Computed values

| Crystal | Space group | Functional | Remark | Result |
|---|---|---|---|---|
| ThTeF₂ | Cmcm | r2SCAN+D4 | - | average volume per atom 23.4 Å³ per atom |
| PbHfS₃ | Pnma | r2SCAN+rVV10 | - | magnetic moment per atom 0.00 μB/atom |
| Y₅Pd₂Tl | P4/mmm | r2SCAN | - | density 6.93 g/cm3; energy relative to competing phases 78 meV/atom; cohesive energy (E_coh) 4.41 eV atom⁻¹; DOS at EF 0.57 per eV per atom |
| 4H-SiC, doped with 10^20.25 cm⁻³ Al, grown at 2100 °C with anion share 1 and 10^−1 bar of hydrogen | - | r2SCAN | hydrogen from H2 or its compound with the anion, whichever gives it the lower chemical potential | log10 hole carrier concentration (cm-3) 19.90; acceptor transition level relative to the VBM 0.160 eV; supersaturation of the dopant -0.324 eV |